Calculated properties

transition-state theory on r2SCAN-D4//PBE0-D3(BJ) predicts that the gas-phase reaction Zr(OtBu)4 + H2S → Zr(OtBu)3(SH) + tBuOH (remark: not checked against measurements; the saddle lies below the separated products; the barrier from the reactants' complex may be much higher) has a log10 of the effective first-order rate constant in s⁻¹ for 100 Pa of coreactant at 200 °C of 0.7, a log10 of the effective first-order rate constant in s⁻¹ for 100 Pa of coreactant at 300 °C of 0.7 and a log10 of the effective first-order rate constant in s⁻¹ for 100 Pa of coreactant at 400 °C of 0.6.

DFT-r2SCAN gives CoSi2 (space group Fm-3m) (C1 fluorite lattice, fully relaxed shear along [1-10] on the (111) plane) (remark: past the first instability in r2SCAN) a separation of the neighboring silicon atoms pulled apart most when sheared to 14% strain of 3.015 Å, a separation of the neighboring silicon atoms pulled apart most when sheared to 17.5% strain of 3.122 Å, a separation of the neighboring silicon atoms pulled apart most when sheared to 21% strain of 3.218 Å, a separation of the neighboring silicon atoms pulled apart most when sheared to 24.5% strain of 3.312 Å, a separation of the neighboring silicon atoms pulled apart most when sheared to 28% strain of 3.409 Å and a separation of the neighboring silicon atoms pulled apart most when sheared to 31.5% strain of 3.491 Å.

r2SCAN on r2SCAN+rVV10 geometries predicts that a Si atom (in SiH3; bonded to 3 H, and to O of the surface) of the adsorbed product of the step O-H* + SiH3(NiPr2) → O-SiH3* + HNiPr2 on hydroxylated anatase TiO2(001), with 4.7 terminal OH per nm² (coverage 0.78 per nm²) (remark: the real surface's full reconstruction is left out; the product may have lower forms) has a Bader effective charge of silicon in the ground state of 2.76 e, an atoms-in-molecules (AIM) charge on Si with the core vacancy present and its charge counted of 2.21 e and an increase in the adsorbate's Bader electron population with the core hole (an overestimate of the charge transfer) of 0.27.

r2SCAN ΔSCF predicts that a hydroxyl's O at interstitial H (charge -1; with two electrons trapped on metals) in amorphous InGaZnO4 (remark: a learned potential made the glass; without the cell's charged background, about 0.2 eV higher per unit of positive charge; some sites may ionize in a larger cell; some sites aren't minima in HSE06; most sites include a lasting rearrangement of the glass; most sites are probably less stable than at charge +1) has a mean O 1s binding energy of 64 sites minus that of all O atoms in the defect-free film of 1.10 eV, a minimum ΔEB(O 1s) over 64 sites, referenced to the mean for O in the defect-free film of 0.00 eV, an O 1s core-level binding energy shift relative to the O average in the defect-free film (maximum over 64 sites) of 2.18 eV and an O 1s BE shift vs. the defect-free film's O mean (average of the 5 sites with 2 Ga as bonded neighbors) of 1.43 eV.

ωB97M-V//ωB97X-D3(BJ) gives the gas-phase dissociation ScCl2(OtBu)⁻ → ScCl2 + OtBu⁻ (remark: not checked against measurements; unsure, as CCSD(T) disagrees) a reaction energy for dissociation at 0 K of 4.59 eV.

r2SCAN+rVV10 gives the reaction Bi (adatom) + As (top layer) → Bi (top layer) + As (adatom) (an adatom's exchange into the top layer) on clean InAs(110) surface (lateral cell area of 1.57 nm²) (remark: not checked against measurements) an Ea of 0.86 eV and an Eb,rev from an intermediate state of 0.51 eV.

transition-state theory on PBEsol with r2SCAN+rVV10's prefactor predicts that an isolated Pt adatom on strained Ir(111) (in-plane εxx = εyy = −1.5%) (remark: not checked against measurements) has a rate constant k_hop(25 °C) per path, easiest direction of 4.1e+07 s⁻¹, a rate constant k_hop(100 °C) per path, easiest direction of 3.5e+08 s⁻¹, a rate constant k_hop(250 °C) per path, easiest direction of 3.9e+09 s⁻¹ and a rate constant k_hop(400 °C) per path, easiest direction of 1.5e+10 s⁻¹.

r2SCAN ΔSCF on r2SCAN+rVV10 geometries gives a surface Sn atom (bonded to 5 O, and to O of the adsorbate; 1.9 Å below the adsorbate-free surface's top heavy atom) beside the adsorbed product of the step OH* + AcOH → OAc* + H2O on hydroxylated SnO2(110) surface of rutile carrying 4.7 terminal plus 4.7 bridging OH per nm² (adsorbed at a surface density of 0.78 × 10¹⁴ per cm²) (remark: its lab check passed, but had no case like this; its calibration, in a metal, may not carry over; the product may have lower forms) a binding energy Eb of the tin 3d5/2 level with respect to the vacuum level of the surface without adsorbates (calibrated to one measured line) of 492.35 eV.

DFT-HSE06 predicts that Pt in an interstitial position in ordered Hf0.5Zr0.5O2 (space group P-1) (alloy with an ordered atomic arrangement) (remark: a lower state may be missing; spin-orbit coupling matters here, and is left out; less sure for a partly filled d or f shell; the host's gap may be too narrow; this method missed its lab check) has a transition level (+4/+2) above Ev of 0.83 eV, a transition level (+4/+2) below Ec of 4.62 eV, a transition level (+2/0) above Ev of 3.43 eV, a transition level (+2/0) below Ec of 2.02 eV, a transition level (0/-2) above Ev of 4.36 eV and a transition level (0/-2) below Ec of 1.09 eV.

DFT-r2SCAN predicts that Zr at the Hf position paired with Nb at the Hf position in m-HfO2 (net charge +1 e) (remark: such values missed their lab check, which had only other elements) has an initial-state shift in Hf 4f core-electron binding energy (ΔCEBE) from its perfect-crystal value, for a single atom 3.2 Å from the defect center of 0.29 eV, an initial-state shift in Hf 4f core-electron binding energy (ΔCEBE) from its perfect-crystal value, for a single atom 4.4 Å from the defect center of 0.25 eV and an initial-state shift in Hf 4f core-electron binding energy (ΔCEBE) from its perfect-crystal value, for a single atom 4.6 Å from the defect center of 0.29 eV.

RPBE-D3(0) on r2SCAN+rVV10 geometries predicts that a single Br atom on free-standing monolayer 1H-WSe2 with two Se vacancies, one per face, as close together as possible (remark: r2SCAN+rVV10 missed the one such barrier measured; bonds of the sheet break open; new bonds form within the sheet; an electronic state is unsure; the atom probably desorbs more easily than it passes; partly strain, at r2SCAN+rVV10's lattice constant) has a permeation barrier across the sheet relative to the landing site of 3.31 eV.

ωB97M-V/SMD//B3LYP-D4 predicts that the first intermediate in the cleavage of the Si–O bond of the SiO2 cluster model Si(OSiH3)2(OH)-OH by H2PO4⁻ in water (3 further explicit waters, etchant at 1 mol/L, associative path; at this point: adduct) has a WBI of the Si–O bond to the leaving group of 0.75, a charge of the central Si in Knizia's intrinsic atomic orbital scheme of 1.86 e and a net atomic charge of the leaving O from IAO population analysis of -0.93 e.

RPBE gives Zn diffusion along the coincidence interface of Rh(111) with N-terminated TiN(111) (matched at 16:13 surface cells, rotated by 13.9°, TiN strained by -0.4% and -0.4%) (remark: the same calculation in r2SCAN missed its lab check; an idealized interface) a substitutional Zn energy relative to the most stable Zn site there of 0.00 eV and an energy of substitutional Zn paired with an Rh-site vacancy, relative to the lowest-energy Zn state there of 0.31 eV.

r2SCAN+rVV10 predicts that the band of the C-B stretch of BH2 bonded to C and Si (mixed with the Si-C stretch of C bonded to B and three Si; one mode per cell) at the reacting site after the step BH3(g) → BH2* + H* (at the two atoms of one dimer (bare Si and bare C)) on Si(001)-2×1 surface without adsorbates (A_cell = 2.4 nm²) (remark: not checked against measurements; the product may have lower forms) has a surface-normal component of the infrared intensity per cell of 12 km/mol.

optB88-vdW//rev-vdW-DF2 gives CHCHCCHO* dissociation to CHCHCCO* + H* at the (100) surface of rhodium (remark: the same calculation in rev-vdW-DF2 missed its lab check) an energy barrier for the surface reaction from the adsorbed initial state of 0.80 eV.

r2SCAN on HSE06 geometries predicts that As on N's site next to Mn on Ga's site in wurtzite GaN (space group P63mc) (charge +2, spin 1, about C3v symmetry, nucleus: As with 1 Mn at 2.23 Å and 3 Ga at 2.32 Å, part of the defect, 2.23 Å from the atom with the most spin) (remark: the isotropic part lacks core polarization; in a test radical the isotropic part was over 25% off the all-electron value) has a ⁷⁵As isotropic hfcc of -17.3 MHz and an axial hyperfine interaction parameter b for ⁷⁵As (where A∥ = a + 2b) of -16.9 MHz.

rev-vdW-DF2 gives nickel substituting for tungsten next to one hydrogen adatom in free-standing monolayer 2H-WS2 an equilibrium charge state at midgap of 0.00 e.

RPBE on r2SCAN geometries gives Y on Ti's site in TiB2 (space group P6/mmm) (remark: not checked against measurements; may not be converged with the cell's size) a defect formation energy of dissolved Y, chemical potentials fixed by bulk Y and bulk Ti of 2.70 eV.

DFT-r2SCAN gives H in an interstitial position paired with Li at the Al position in AlN (Cs-symmetric defect, net charge +1) (remark: the ground state's spin is unsure) a d(H–N) at the defect of 1.017 Å, a H···A distance (A = nearest acceptor faced by the defect H, here N) of 2.407 Å, a d(Li–H) at the defect of 1.903 Å and a net spin magnetic moment of 2 μB.

binary-encounter-Bethe (BEB) theory on G0W0 levels//ωB97X-D3(BJ) predicts that gaseous Ta(NtBu)H3 (name: (tert-butylimido)trihydridotantalum) (remark: not checked against measurements) has a total electron-impact ionization cross section at the peak of 20.4 Å² and an electron energy E_max at peak ionization cross section of 70 eV.

binary-encounter-Bethe (BEB) theory on G0W0 levels//ωB97X-D3(BJ) predicts that gaseous C2H3 (name: vinyl radical) (remark: not checked against measurements) has an ionization rate constant Kiz for Maxwellian electrons at Te = 2 eV of 1.4e-16 m³/s, an ionization rate constant Kiz for Maxwellian electrons at Te = 3 eV of 1.1e-15 m³/s, an ionization rate constant Kiz for Maxwellian electrons at Te = 5 eV of 7.1e-15 m³/s and an ionization rate constant Kiz for Maxwellian electrons at Te = 10 eV of 3.6e-14 m³/s.

a mean-field microkinetic model on optB88-vdW//rev-vdW-DF2 (worse than guessing on published processes) predicts that thermal ALD of molybdenum on Mo(110) from molybdocene dichloride, then SiH(CH3)3 (doses: 10 Pa for 2 s then 100 Pa for 10 s, with 5 s purges) (remark: this model missed its lab check; the precursor already loosens a ligand as it lands; the model has no sink for the precursor's carbon, so any that stays limits growth; no growth of Mo, with solid C favoured; that may be false, as this functional puts deposition too far uphill) has a net Mo gain per ALD cycle at a substrate temperature of 100 °C of 0.00 atoms/nm², a net Mo gain per ALD cycle at a substrate temperature of 200 °C of 0.00 atoms/nm², a net Mo gain per ALD cycle at a substrate temperature of 300 °C of 0.00 atoms/nm² and a net Mo gain per ALD cycle at a substrate temperature of 400 °C of 0.00 atoms/nm².

r2SCAN with HSE06 band edges gives Mg in an interstitial position in ordered In0.25Al0.75As (space group P-43m) (ordered alloy, under the most favorable growth conditions for the defect, Δμ_Mg = -0.8 eV relative to the elemental phase) (remark: a lower state may be missing; not checked against measurements) a formation energy E_f of the defect with charge +2 for a Fermi level at the top of the valence band of -0.19 eV, a formation energy E_f of the defect with charge +1 for a Fermi level at the top of the valence band of 1.75 eV and an energy of defect formation with the Fermi level at the gap centre of 1.96 eV.

DFT-HSE06 gives interstitial C near the interface of nitrided SiO2 on the polar faces of 4H-SiC (5.5 Å into the amorphous SiO2 from interface 1, the Si face, (0001), of 4H-SiC against nitrided SiO2, bonded to 1 O + 1 Si at charge +2, bonded to 1 O + 2 Si at charge -1) (remark: one site in one model; one charge is only metastable; includes a wider rearrangement of the stack; the defect moves or rebonds away from this site; this method missed its lab check) a position of the 0/-1 charge transition level relative to the valence-band maximum of 4H-SiC of 3.21 eV, an EC − ε(0/-1) of 4H-SiC of -0.07 eV, a (0/-1) charge transition level above the a-SiO2 VBM of 5.72 eV and an Ec − E(0/-1), amorphous SiO2 of 1.76 eV.